Calculated properties

α-quartz SiO2, Ga on the Si site complexed with S on the O site, charge +1, atom: Ga with 3 O at 1.75 to 2.06 Å and 1 S at 2.34 Å, part of the defect | DFT (r2SCAN) | net Bader charge on Ga in the ground state: 1.83 e
B-Nb2O5 in C2/c, Al on Nb's site | hybrid DFT (HSE06) (remark: a further charge may be stable) | maximum stable charge state, q_max: 0.00 e | lowest charge state that is stable: -2 e
α-Al2O3, Os on the Al site, charge -1, atom: O with 3 Al at 1.79 to 1.93 Å and 1 Os at 2.09 Å, 2.1 Å from the defect | DFT (r2SCAN) | net Bader charge on O in the ground state: -1.56 e | defect-induced change in the Bader charge on oxygen: 0.11 e
hafnium zirconium oxide HfZrO4 in Pc, #7, Ga on the Hf site complexed with a missing O atom, polar orthorhombic phase, Hf and Zr in alternate (001) planes, charge -1, on the O site with 2 Hf at 2.04 to 2.14 Å and 1 Zr at 2.17 Å | DFT (r2SCAN) (remark: such values missed their lab check) | defect-induced change in the 1s binding energy of one oxygen atom 2.4 Å from the center of the defect (initial-state model, relative to the perfect crystal): -0.31 eV | defect-induced change in the 1s binding energy of one oxygen atom 2.5 Å from the center of the defect (initial-state model, relative to the perfect crystal): -0.10 eV | initial-state ΔBE(O 1s) w.r.t. perfect crystal (one atom at r = 2.7 Å from defect center, 3rd highest value of 3 site types at this r): -0.53 eV | oxygen 1s initial-state chemical shift in binding energy, referenced to the perfect lattice, for the atom with the 2nd highest value among 3 distinct kinds lying 2.7 Å from the centre of the defect: -0.26 eV | O 1s binding energy shift from the defect-free crystal in the initial-state approximation, for one atom 2.7 Å from the defect centre (highest value of 3 site types at this distance): 0.04 eV | defect-induced change in the 1s binding energy of one oxygen atom 2.9 Å from the center of the defect (initial-state model, relative to the perfect crystal): 0.05 eV
delta-TiN, Ni on the Ti site | DFT (r2SCAN) (remark: not checked against measurements) | lowest eigenvalue of the elastic dipole tensor (positive for lattice expansion): 0.6 eV | median of the three elastic dipole tensor eigenvalues (positive when the crystal tends to expand): 0.6 eV | maximum eigenvalue of the elastic dipole tensor Pij (positive = expansive): 3.3 eV
MoH2(cyclo[CCHCHCHCH])Cp adsorbed on Si-terminated hexagonal MoSi2(10-11) | optB88-vdW//rev-vdW-DF2 (remark: the same calculation in rev-vdW-DF2 missed its lab check) | formation energy referenced to solid Mo and gas-phase CH4 and H2: 9.62 eV
gaseous ReI5, name: rhenium pentaiodide | PBE0-D3(BJ)//ωB97X-D3(BJ) (remark: not checked against measurements; probably a little low, as the bonds to iodine come out too short) | vertical first electron affinity: 3.14 eV
the gas-phase dissociation SnMe2(OMe) → SnMe2 + OCH3 | CCSD(T)//ωB97X-D3(BJ) (remark: not checked against measurements) | BDE at 0 K: 2.29 eV
gaseous MgH(iPr)⁻, doublet, anion of: hydrido(isopropyl)magnesium | ωB97X-D3(BJ) | r(Mg-H) (center to ligand): 1.790 Å | r(Mg-C) (center to ligand): 2.168 Å | bond angle ∠(C–Mg–H): 120 °
amorphous Si2N2O with 1.7 NH2, 3.4 OH and 3.4 NH per nm² | HSE06 ΔSCF on r2SCAN+rVV10 geometries (remark: its lab check passed, but had no case like this; one small patch, and a learned potential made the glass; the surface is metastable, as it has a lower form) | interior Si 2p3/2 XPS peak position (ca. 5 Å deep) on a vacuum-referenced binding-energy scale calibrated with one measured line: 106.70 eV | interior N 1s XPS peak position (ca. 5 Å deep) on a vacuum-referenced binding-energy scale calibrated with one measured line: 402.26 eV | interior O 1s XPS peak position (ca. 5 Å deep) on a vacuum-referenced binding-energy scale calibrated with one measured line: 536.32 eV
gaseous TaCl4(NH2)⁺, doublet, cation of: amidotetrachlorotantalum | ωB97X-D3(BJ) | zero point energy (ZPE): 0.810 eV | harmonic wavenumber of the lowest-frequency vibration: 76 cm^-1 | harmonic wavenumber of the highest-frequency mode: 3553 cm^-1
solid Nd(C12H22NO2)3 (C12H22NO2 has SMILES CCC(C=C([O-])C(C)(C)C)=NCCOC), molecular crystal, space group P-1, 2 formula units per primitive cell | rev-vdW-DF2 | ρ: 1.315 g/cm³
peroxo species hosting self-trapped holes (charge state +2) in reduced-density a-InGaZnO4 (5.24 g/cm³), mean over sites at the top of the valence band | HISS (remark: a learned potential made the glass; not checked against measurements, and a related check on crystals missed) | (0/+2) charge transition level below the CBM: 2.33 eV | (0/+2) charge transition level above the VBM: 1.06 eV
amorphous Ga-Zn oxide (Ga:Zn = 1:2), O atom (bonded to 4 Zn; 3.08 Å from the defect) at an O vacancy holding two H (charge +2; as one H on metal and a hydroxyl; the missing O was bonded to 1 Ga and 3 Zn; nearest metals Ga at 1.9 Å, Zn at 1.9 Å, Zn at 2.1 Å, Zn at 2.8 Å and Zn at 3.3 Å) | LAK on r2SCAN geometries (remark: such values missed their lab check; a learned potential made the glass) | NQCC C_Q for ¹⁷O: 2.15 MHz
gas-phase dissociative ionization e⁻ + BCl2(NMe2) → BCl2⁺ + NMe2 + 2 e⁻ | ωB97M-V//ωB97X-D3(BJ) (remark: not checked against measurements) | thermochemical threshold Eth(0 K): 12.63 eV
gaseous As(NMe2), name: (dimethylamido)arsenic | r2SCAN-D4//ωB97X-D3(BJ) (remark: the singlet is spin-contaminated, so the true gap may differ much; a ground state's spin is unsure) | ΔE_elec(singlet − triplet): 0.06 eV